crystal, space group, case, functional, result
Ga3AlO6, Cm, +0.5% biaxial strain in the (100) plane, PBE, a-axis lattice constant 12.25 Å; length of lattice vector b 3.055 Å; lattice constant c 5.868 Å; crystallographic density D_x 5.181 g/cm^3; nearest-neighbor distance averaged over all atoms 1.879 Å; minimum distance from O to its nearest neighbors 1.858 Å
ScInN2, R-3m, -, PBE, total (electronic + ionic) dielectric constant 48.7